First-principles data

HSE06 gives the (Sn_Hf + Hᵢ) complex in baddeleyite-type hafnium(IV) oxide (charge 0, spin 1/2, about C1 symmetry, nucleus: O with 1 H at 0.97 Å, 2 Hf at 2.14 to 2.24 Å and 1 Sn at 2.29 Å, 2.29 Å from the atom with the most spin) (remark: this charge is never the stable one) a p contribution to the site's PAW-sphere spin magnetisation of 0.041 electrons.
RPBE//rev-vdW-DF2 gives the elementary step SiICH₂CHCH₂* + * → SiCH₂CHCH₂* + I* on NiSi₂(111) with Si termination an activation energy from the adsorbed reactant of 0.21 eV.
r2SCAN gives the C_Si defect in β-trisilicon tetranitride (charge 0, Cs symmetry, local vibrational mode: the 2nd highest of 3, in a phonon gap) (remark: its lab check passed, but had no case like this; may lie within the host's longitudinal optical band) a harmonic vibrational frequency of 770 1/cm and a harmonic wavenumber ν̃ with the defect's carbon-12 atom replaced by carbon-13 of 762 1/cm.
harmonic transition-state theory on RPBE//rev-vdW-DF2 gives amidinate ligand loss (Al(Me-amd)I* → AlI* + Me-amd*) on the Al/Ir termination of IrAl(110) (Me-amd: N,N'-dimethylacetamidinate) (remark: DFT didn't follow the whole path) a log10 of the forward rate constant in s⁻¹ at 200 °C of 2.8, a log10 of the forward rate constant in s⁻¹ at 300 °C of 4.3, a log10 of the forward rate constant in s⁻¹ at 400 °C of 5.3 and a log10 k_b (s⁻¹ per site, unit coverages) at 300 °C of 12.3.